We ran RPBE//r2SCAN+rVV10 on the reaction PH3(g) → PH2* + H* (dissociative adsorption) at two top atoms that surface each other across a trough (bare Si and bare Si) on otherwise H-covered Si(110) (1.25 nm² cell) (remark: not checked against measurements) and found that its precursor-state adsorption energy before reaction (negative = bound) is -0.50 eV and its ΔE_rxn from the separated reactants to the product is -1.97 eV.